Simulation summary

When the gas-phase ligand-exchange reaction HfHI3 + SiH4 → HfH2I2 + SiH3I is calculated with ωB97M-V//ωB97X-D3(BJ) (remark: not checked against measurements; the saddle lies below the separated products), the enthalpic barrier at 298 K from infinitely separated reactants along the singlet reaction path is 88.3 kJ mol⁻¹. When a Cl atom (bonded to Si, and to Si of the surface) of intact adsorbed SiMe3Cl on bare (10-10)-oriented β-Si3N4 surface (surface concentration Γ = 0.76 nm⁻²) is calculated with PBEsol ΔSCF on r2SCAN+rVV10 geometries (remark: its lab check passed, but had no case like this; at best metastable, as a reacted form is lower), the EB(Cl 2p3/2) (adsorbate-free surface E_vac = 0, calibrated to one experimental line) is 206.86 eV. We ran transition-state theory with Eckart tunneling on CCSD(T)//ωB97X-D3(BJ) on Ti(CH3)Cl3 + SiF2 → Ti(SiClF2)(CH3)Cl2 (insertion, gas phase) (remark: the same calculation in ωB97M-V missed its lab check on rates; overstated, as the saddle lies below the reactants; may be far slower at low pressure; its basis overbinds saddles with such heavy atoms, so the barrier is probably too low) and found that its decadic logarithm of the reaction rate constant in cm³ per molecule per second at 100 °C in the high-pressure limit is -15.1, its decadic logarithm of the reaction rate constant in cm³ per molecule per second at 200 °C in the high-pressure limit is -15.0, its decadic logarithm of the reaction rate constant in cm³ per molecule per second at 300 °C in the high-pressure limit is -15.0 and its decadic logarithm of the reaction rate constant in cm³ per molecule per second at 400 °C in the high-pressure limit is -14.9. We ran HSE06//r2SCAN+rVV10 on the removal of one surface atom as GeO(g) on 1.6 O per nm² adsorbed on fully Cl-capped Ge(111) (one Cl on every topmost Ge) (periodic surface cell, 1.25 nm² in area) (remark: not checked against measurements; a rebuilt layer, which a real surface needn't reach; an upper bound) and found that its ΔE_removal at the most favorable site found, with any ligands drawn from the surface is 2.98 eV. When an O atom (of a hydroxyl; neighbours Zn at 1.97 Å (which has 4 O), Zn at 1.98 Å (4 O), Zn at 2.46 Å (5 O); H at 0.971 Å; 0.97 Å from the defect) at interstitial H (charge +1; as a hydroxyl; nearest metals Zn at 2.3 Å, Zn at 2.3 Å, Zn at 2.5 Å, Zn at 2.6 Å and Zn at 2.6 Å) in amorphous Ga-Zn oxide (Ga:Zn = 1:5) is calculated with r2SCAN with half a core hole (remark: such values missed their lab check; a learned potential made the glass), the O K-edge XAS onset shift vs. the same atom in the defect-free structure is 1.88 eV and the shift in the center of gravity of the O K-edge absorption relative to the same atom without the defect is 1.25 eV. We ran ωB97M-V//ωB97X-D3(BJ) on gaseous Co(acac)I (acac: acetylacetonate) and found that its GS spin multiplicity is 4. We ran LAK on r2SCAN geometries on a Ga atom (bonded to 4 O at 1.82 to 1.90 Å) (the 3rd highest in coupling of 3 such) in amorphous In-Ga-O with In:Ga = 1:5 (defect-free quenched configuration #8) (remark: such values missed their lab check; a learned potential made the glass) and found that its ⁷¹Ga quadrupole coupling C_Q (eQV_zz/h) is 12.5 MHz. We ran B2GP-PLYP-D3(BJ)//ωB97X-D3(BJ) on the gas-phase dissociative electron attachment e⁻ + CoH(cod) → CoH⁻ + cod (cod: 1,5-cyclooctadiene) (remark: not checked against measurements; a ground state's spin is unsure; spin-contaminated; an electronic state is unsure) and found that its thermodynamic threshold energy at 0 K is 0.98 eV. We ran TASK on r2SCAN geometries on In-site-doped InSb (F-43m) with 4.5×10²⁰ Sc atoms per cm³ (3.12% of that sublattice) (ordered doping with neutral centers, lattice parameters constrained to undoped r2SCAN+rVV10 values, excluding spin-orbit coupling) (remark: not checked against measurements) and found that its electron–dopant scattering potential (rms matrix element × cell volume) for states 0.83 Å⁻¹ apart and 0.74 eV from the band edge is 130 eV Å³. We ran PBEsol ΔSCF on r2SCAN+rVV10 geometries on a surface Si atom (bonded to 3 Si, and to Ru of the adsorbate; 4.4 Å below the adsorbate-free surface's top heavy atom) beside reacted RuO4 (split into ORu (on Si) and 3 × O (on Si)) on Si(100)-(2×1) with one NH2 and one H coadsorbed on each dimer in a non-alternating arrangement along the row (surface concentration Γ = 0.85 nm⁻²) (remark: its lab check passed, but had no case like this; other products may be lower) and found that its EB(Si 2p3/2) (adsorbate-free surface E_vac = 0, calibrated to one experimental line) is 103.41 eV and its XPS chemical shift of Si 2p3/2 from the substrate component is 0.02 eV. We ran ωB97M-V//r2SCAN+rVV10 on the reaction S-H* + Ti(NMe2)4 → S-Ti(NMe2)3* + HNMe2 (first ligand exchange) on zinc-blende ZnS(110) bearing a full H2S layer (one per top Zn) that is one-third dissociated to SH and H (slab model with a 1.22 nm² lateral cell) (remark: not checked against measurements; the reference surface relaxed to a lower form) and found that its adsorption energy before reaction, E(adsorbed) − E(separated) is -0.80 eV, its overall reaction energy, from separated reactants to separated products is -1.20 eV, its energy of the adsorbed products relative to the separated reactants, before desorption is -2.02 eV and its desorption energy of the gas-phase product is 0.82 eV. We ran HSE06 hybrid DFT on interstitial H near the interface of pseudomorphic In0.5Ga0.5P on GaAs(001) (4.2 Å into the GaAs from interface 1, bonded to 1 As + 1 Ga at charge +1, bonded to 1 Ga at charge -1) (remark: one site in one model; this method missed its lab check) and found that its ε(+1/-1) − E_VBM, GaAs is 0.81 eV, its Ec − E(+1/-1), GaAs is 0.44 eV, its ε(+1/-1) − E_VBM, In0.5Ga0.5P is 1.17 eV and its Ec − E(+1/-1), In0.5Ga0.5P is 0.59 eV. When the polar orthorhombic Pca21 phase of ZrO2 in which aluminum replaces 6.25% of the cations, filling consecutive cation planes normal to c one at a time, and 1.56% of the oxygen atoms are removed for charge balance (stress-free Zr30Al2O63 supercell, uniform polarization switching through the Pbcm phase, oxygen passing through the cation planes) is calculated with DFT-LDA (remark: not checked against measurements), the ferroelectric switching energy barrier is 104.1 meV per formula unit, the energy offset of the reversed-polarization state from the starting state, without dopant migration is -0.1 meV per formula unit and the half of the polarisation reversal 2P_s along the c-axis is 68.9 μC/cm2. We ran transition-state theory with Eckart tunneling on ωB97M-V//ωB97X-D3(BJ) on the gas-phase ligand-exchange reaction RuCl4 + AlI3 → RuCl3I + AlClI2 (remark: not checked against measurements; in ωB97M-V at 300 °C it's limited by collisions, so only an upper bound; a ground state's spin is unsure; overstated, as the saddle lies below the reactants) and found that its base-10 logarithm of the high-pressure-limit probability of reaction per collision at 100 °C is 0.0, its base-10 logarithm of the high-pressure-limit probability of reaction per collision at 200 °C is 0.0, its base-10 logarithm of the high-pressure-limit probability of reaction per collision at 300 °C is 0.0 and its base-10 logarithm of the high-pressure-limit probability of reaction per collision at 400 °C is -0.1. When a Ga atom (bonded to 5 O; 3.37 Å from the defect) at interstitial H (charge -1; as H on metal; nearest metals Zn at 1.8 Å, In at 1.8 Å, Zn at 3.2 Å, Ga at 3.4 Å and Ga at 3.7 Å) in amorphous In-Ga-Zn-O (In:Ga:Zn = 4:1:1) is calculated with r2SCAN meta-GGA (remark: not checked against measurements; a learned potential made the glass; usually not the lowest form at this charge; includes a lasting rearrangement of the glass; without the cell's charged background, about 0.2 eV higher per unit of positive charge; with the core hole its sign may differ), the Ga 1s binding energy shift in the initial-state approximation, relative to the Ga mean in the pristine film is -0.16 eV and the initial-state ΔBE(Ga 1s) vs. the same atom without the defect is 0.12 eV. When an O atom (bonded to 1 In, 1 Ga and 2 Zn; 3.32 Å from the defect) at an O vacancy (charge 0; the missing O was bonded to 1 Ga and 3 Zn; nearest metals Zn at 1.4 Å, Ga at 1.6 Å, Zn at 2.4 Å, Zn at 2.6 Å and Zn at 3.3 Å) in amorphous In-Ga-Zn-O (In:Ga:Zn = 1:3:6) is calculated with LAK on r2SCAN geometries (remark: such values missed their lab check; a learned potential made the glass; includes a lasting rearrangement of the glass), the ¹⁷O quadrupolar coupling constant C_Q is 1.59 MHz. When polar orthorhombic (Pca21) HfO2 with Al on 3.12% of the cation sites and P on 3.12% of the cation sites (zero pressure, single Hf30AlPO64 SQS realization, uniform (no nucleation or domain walls) switching via Pbcm with through-plane O displacement past the cations) is calculated with r2SCAN meta-GGA (remark: not checked against measurements; a more distorted form of the stress-free polar phase is lower), the ferroelectric switching energy barrier is 177.1 meV per formula unit, the energy offset of the reversed-polarization state from the starting state, without dopant migration is -2.6 meV per formula unit and the half of the polarisation reversal 2P_s along the c-axis is 79.1 μC/cm2. We ran r2SCAN meta-GGA on cleavage along a (111) plane doped with Ag at Cu sites in Cu (Fm-3m) (1 Ag per 9 primitive in-plane unit cells (planar density 2.01 × 10¹⁴ cm⁻²), electrically neutral cell, fracture plane between layers initially 2.06 Å apart) and found that its unrelaxed W_sep at large separation is 3.007 J/m^2. We ran optB88-vdW//rev-vdW-DF2 on the reaction NH3* → NH2* + H* on Al/Co-terminated CoAl(110) precovered with 3.3 I per nm² (0.91 nm² cell) (remark: the same calculation in rev-vdW-DF2 missed its lab check on clean surfaces' barriers; any barrier to entering the layer is left out) and found that its saddle-point energy with respect to the gaseous reactant is -0.12 eV. We ran r2SCAN meta-GGA on Ru substituting for Sc at the coincidence interface of Al3Sc(111) with O-terminated α-quartz SiO2(0001) (one solute atom per 0.87 nm², matched at 3:4 surface cells, rotated by 30°, SiO2 strained by 1.7% and 1.7%) (remark: not checked against measurements; an idealized interface, with no sites tried inside the SiO2; the partner has distorted; a lower structure may exist; the solute relaxes over 1 Å off that site) and found that its solute segregation energy to the energetically preferred site from a substitutional site in bulk Al3Sc (negative if bound) is -1.03 eV. When the aqueous cleavage of the Si-O bond of Si(CH3)2(OH)-OSiH3 (a cluster model of a low-k organosilicate) by HF2⁻ with NH4⁺ (3 further explicit waters, etchant at 1 mol/L, its parts already together, associative path) is calculated with r2SCAN-D4/SMD//B3LYP-D4 (remark: this method missed its lab check; the change with temperature is unreliable), the base-10 logarithm of the per-bond Eyring rate in s⁻¹ at 80 °C and a pre-associated etchant concentration of 1 mol L⁻¹ is 0.9. When the aqueous reaction between the HF2⁻ anion and SiF3-CH2Si(OH)3 (a cluster analogue of SiC or SiCO) that breaks the Si–C linkage (3 additional explicit water molecules, 1 M etchant, associative mechanism) is calculated with PBE0-D3(BJ)/SMD//B3LYP-D4 (remark: this method missed its lab check), the ΔG‡(25 °C, largest rise from reactants or any earlier minimum) is 107.6 kJ mol⁻¹ and the per-bond log10 TST rate (rate in s⁻¹) for 1 M etchant at T = 25 °C is -6.1. We ran PBEsol (partly with r2SCAN force constants) + T-matrix and Boltzmann transport on Pt_{i} in zinc-blende Ge0.5Si0.5 (ordered host, 1×10²⁰ defects per cm³ in charge state 0) (remark: the same calculation in r2SCAN missed its lab check; from a small supercell, whose images affect the defect strongly; the real, disordered material conducts heat much less well; rough, as an atom is too loosely held to be harmonic) and found that its mean inverse phonon lifetime at 0.5 THz from defect-induced force-constant changes alone is 0.0087 ns⁻¹, its mean inverse phonon lifetime at 1 THz from defect-induced force-constant changes alone is 0.16 ns⁻¹, its mean inverse phonon lifetime at 1.5 THz from defect-induced force-constant changes alone is 1.4 ns⁻¹, its mean inverse phonon lifetime at 2 THz from defect-induced force-constant changes alone is 55 ns⁻¹, its mean inverse phonon lifetime at 3 THz from defect-induced force-constant changes alone is 89 ns⁻¹ and its mean inverse phonon lifetime at 4 THz from defect-induced force-constant changes alone is 100 ns⁻¹. When Ga_{Hf}-Ti_{Hf} in ordered Hf0.5Zr0.5O2 (Pc) (polar orthorhombic phase, Hf and Zr in alternate (001) planes, charge 0, spin 1/2, about C1 symmetry, nucleus: Zr with 7 O at 2.03 to 2.25 Å, 2.18 Å from the atom with the most spin) is calculated with PBEsol on HSE06 geometries (remark: a lower, rearranged state exists), the net spin within the atom's Voronoi cell is -0.004 electrons. When an O atom (bonded to 2 Ga and 1 Zn; 2.83 Å from the defect) at an O vacancy holding one H (charge +1; as H on metal; the missing O was bonded to 1 In and 2 Ga; nearest metals Ga at 1.8 Å, In at 1.9 Å, Ga at 2.8 Å, Ga at 3.3 Å and Ga at 3.4 Å) in amorphous In-Ga-Zn oxide (In:Ga:Zn = 2:3:1) is calculated with LAK on r2SCAN geometries (remark: such values missed their lab check; a learned potential made the glass), the ¹⁷O quadrupolar coupling constant C_Q is 4.65 MHz. When a surface C atom (bonded to H and 3 C; 0.1 Å above the adsorbate-free surface's top heavy atom) beside reacted MeOH (split into CH3O (on C) and H (on C)) on hydrogen-free diamond(100) (2×1) symmetric-dimer surface (surface concentration Γ = 0.99 nm⁻²) is calculated with PBEsol ΔSCF on r2SCAN+rVV10 geometries (remark: other products may be lower), the EB(C 1s) (adsorbate-free surface E_vac = 0, calibrated to one experimental line) is 290.55 eV and the XPS chemical shift of C 1s from the substrate component is -0.52 eV. We ran r2SCAN-D4/SMD//B3LYP-D4 with 12 explicit outer waters on C2H8N2 binding to [Bi(C2H8N2)(H2O)5]³⁺ in water (giving [Bi(C2H8N2)2(H2O)4]³⁺ + H2O) (ligand, in any protonation state: ethylenediamine) (remark: the same calculation in ωB97M-V/SMD missed its lab check; the method's mean absolute error on like measurements is 2.9 log units; a structure keeps a stray imaginary mode) and found that its log₁₀ K_bind (25 °C) is 6.7. We ran LAK on r2SCAN geometries on a Ga atom (bonded to 4 O; 3.41 Å from the defect) at interstitial H (charge -1; as H on metal; nearest metals Zn at 1.6 Å, In at 1.9 Å, Ga at 3.4 Å, Zn at 3.5 Å and Zn at 3.5 Å) in amorphous In-Ga-Zn-O (In:Ga:Zn = 2:1:2) (remark: such values missed their lab check; a learned potential made the glass; usually not the lowest form at this charge; the sign means little, as η is near 1) and found that its ⁷¹Ga quadrupole coupling C_Q (eQV_zz/h) is 7.0 MHz. When the gas-phase ligand-exchange reaction MoH3Cl2 + AlH3 → MoH4Cl + AlH2Cl is calculated with r2SCAN-D4//ωB97X-D3(BJ) (remark: not checked against measurements), the enthalpy change of the reaction at 298 K is -7.9 kJ mol⁻¹. We ran rev-vdW-DF2//r2SCAN+rVV10 on the reaction Al* + 3 F* + 3 HNMe2(g) → Al vacancy + Al(NMe2)3(g) + 3 HF(g) at a top Al atom (originally bonded to 6 F) on alpha-AlF3 (01-12), 6-fold coordinated site (periodic surface cell, 1.92 nm² in area) (remark: r2SCAN+rVV10 missed its lab check on which materials etch) and found that its overall ΔE per removed atom is 7.83 eV. When an ordered monolayer of the sulfonic acid C8H18O3S (R-SO3H → RSO3* + H*, R = octyl, H* on a surface anion) on β-Ga2O3, clean (010) surface (molecular coverage 4.37 nm⁻², 3 per periodic cell) is calculated with rev-vdW-DF2 (remark: this kind of calculation missed its lab check), the SAM thickness (uncoated surface's top atom to molecules' top atom, H atoms excluded) is 10.8 Å. We ran PBEsol on HSE06 geometries on Li on Al's site next to Sc on Al's site in wurtzite AlN (P63mc) (charge -1, spin 1/2, about Cs symmetry, nucleus: Al with 4 N at 1.88 to 1.91 Å, 2.92 Å from the atom with the most spin) (remark: the isotropic part lacks core polarization) and found that its isotropic component of the aluminum-27 hyperfine interaction is 7.21 MHz and its b(²⁷Al) = (A∥ − A_iso)/2 is 0.39 MHz.